Calculated properties

surface-hydroxylated m-ZrO2(-111) (4.5 OH_br/nm²), C atom (in C4H12N2Zr; bonded to 3 H and N; one of 4 alike) of the adsorbed product of the step O-H* + O-Zr(NMe2)3* → (O)2Zr(NMe2)2* + HNMe2 (earlier: Zr(NMe2)4 binds at O-H and loses NMe2 as HNMe2), areal coverage of 0.75 per square nanometer / PBEsol ΔSCF on r2SCAN+rVV10 geometries (remark: its lab check passed, but had no case like this; the product may have lower forms) / core-level C 1s binding energy (from the vacuum level of the adsorbate-free surface, calibrated to one measured line) 290.08 eV
rutile germanium oxide (space group P42/mnm), (As_{Ge} + V_{O}) complex, charge 0, spin 1/2, about Cs symmetry, nucleus: As with 5 O at 1.90 to 2.00 Å, part of the defect, 2.79 Å from the atom with the most spin / r2SCAN on HSE06 geometries (remark: this charge is never the stable one; the isotropic part lacks core polarization; in a test radical the isotropic part was over 25% off the all-electron value) / isotropic ⁷⁵As hyperfine coupling a 2275 MHz / axial ⁷⁵As hyperfine coupling b (A∥ = a + 2b) -8.39 MHz
isolated slab with 5 metal-atom layers built from bulk antipolar Pbca Hf0.5Zr0.5O2 in the (211) orientation, Miller indices referred to a 10.0 × 5.2 × 5.1 Å cell, alternating Hf and Zr planes, under +1.5% biaxial strain, clean surfaces / r2SCAN+rVV10 (remark: not checked against measurements) / energy of the equally strained crystal that it was cut from relative to the bulk monoclinic (P21/c) phase without strain 40.5 meV per cation
amorphous Ga-Zn oxide (Ga:Zn = 1:2), O atom (bonded to 1 Ga and 2 Zn; 2.96 Å from the defect) at an O vacancy holding one H (charge -1; as H on metal; the missing O was bonded to 1 Ga and 3 Zn; nearest metals Zn at 1.8 Å, Zn at 1.9 Å, Zn at 1.9 Å, Ga at 2.3 Å and Zn at 3.2 Å) / LAK on r2SCAN geometries (remark: such values missed their lab check; a learned potential made the glass; metals trap two of the electrons, and in HSE06 such forms are almost never as stable as charge +1) / quadrupole coupling C_Q of ¹⁷O 4.58 MHz